First-principles data

formula; symmetry; method; ΘD (elastic) [K]
Co2MnMg; R-3m, No. 166; PET-OMat-S (machine-learned potential); 417.1
Mo2TiZrSi2; Pmn21, No. 31; r²SCAN; 524.6
selenium dioxide (SeO2); Fm-3m, No. 225; MACE-MPA-0+D3(BJ) (machine-learned potential); 370.7
BiAg3Rb2KSb; R3m, No. 160; GGA-PBEsol; 123.4